Simulation summary

hematite (Fe2O3) | r2SCAN meta-GGA | largest local moment 3.70 μB | magnetization 0.00 T | E(lowest non-FM order) − E(FM) -397 meV per magnetic atom [experiment: ordered moment 5 μB (α, corundum, for Fe, approximate, neutron diffraction), saturation magnetisation 0.00314 T (α (hematite, corundum type), weak moment of canted antiferromagnet)]
V4Ni2O9 (space group P-3c1, no. 165) | r2SCAN+rVV10 | largest local moment 1.51 μB | magnetization 0.16 T | E(lowest non-FM order) − E(FM) -84 meV per magnetic atom
Ni8W (space group I4/mmm, no. 139) | r2SCAN meta-GGA | largest local moment 0.32 μB | magnetization 0.19 T | abs((N_↑ − N_↓)/(N_↑ + N_↓)) at E_F 54 % | E(lowest non-FM order) − E(FM) 7 meV per magnetic atom
Zn7TaGe8As12P4 (space group P1, no. 1) | r2SCAN meta-GGA (remark: the magnetic order is undecided) | largest local moment 0.45 μB | magnetization 0.02 T | abs((N_↑ − N_↓)/(N_↑ + N_↓)) at E_F 42 % | E(lowest non-FM order) − E(FM) 1 meV per magnetic atom